Calculated properties

Within r²SCAN, EuLa2Pb3Pt3 [Amm2] is found to have a net magnetization of 0.00 μB per atom.
Ca8Pd2Zn [Cm] was studied in r²SCAN (remark: elastically unstable), where its density ρ equals 2.86 g/cc.